Calculated properties

Crystal & Theory & Result \\
\hline
C in Ga30In6N36 & VASP (PBE) & defect energy level relative to the valence band maximum 0.5197 eV; log10 of the capture coefficient for holes -6.15 cm³/s; peak temperature in the DLTS spectrum 239 K; energy of the luminescence band 1.92 eV \\
250-nm-thick C-containing Ga18In18N36 with a background doping of 1 × 10¹⁷ cm⁻³ & VASP (HSE06 on PBE+U geometries) & defect energy level relative to the valence band maximum 0.8991 eV; log10 of the trap-assisted (SRH) recombination lifetime -8.89 s; photovoltaic conversion efficiency 9.72 % \\
Ba in 10 nm of Ga26In10N36 & VASP (PBE+U) & defect energy level relative to the valence band maximum 1.030 eV; activation energy for electron capture 0.324 eV; log10 of the trap-assisted (SRH) recombination lifetime -5.82 s; η_int at 1000 A/cm² 53.5 % \\
GaN doped with antimony & HSE06 with charge correction, and PBE+U band edges corrected to HSE06 & defect energy level relative to the valence band maximum 1.188 eV; energy of the luminescence band 1.77 eV \\